Computed values

We ran LAK on r2SCAN geometries on an O atom (bonded to 2 In, 1 Ga and 1 Zn; 3.59 Å from the defect) at an O vacancy (charge 0; the missing O was bonded to 3 In and 1 Zn; nearest metals In at 1.5 Å, In at 2.0 Å, In at 2.4 Å, Zn at 2.5 Å and Zn at 3.1 Å) in non-crystalline InGaZnO₄ (remark: such values missed their lab check; a learned potential made the glass) and found that its electric quadrupole coupling constant C_Q of the O-17 nucleus is -2.84 MHz.